| Compound | Space group | Functional | Remark | Mixing energy relative to KAg3ZrSe4 and KAg3ZrS4 in the P-43m structure [meV atom⁻¹] |
|---|---|---|---|---|
| KAg3ZrSeS3 | R3m | MACE-MPA-0+D3(BJ) (machine-learned potential) | doubtful: the cell and its end members may not have kept one structure | -20.37 |